DFT results

When HfTaCo4 in F-43m is calculated with DFT (r2SCAN), the abs(m$_{spin}$) on Hf (SOC) is 0.16 μB, the abs(m$_{spin}$) on Co (SOC) is 1.38 μB and the total spin magnetization with SOC is 4.71 μB per formula unit.

When LiTlPu$_2$S$_4$ in Cmcm, No. 63 is calculated with DFT (r2SCAN), the abs(m$_{spin}$) on Pu (SOC) is 4.54 μB.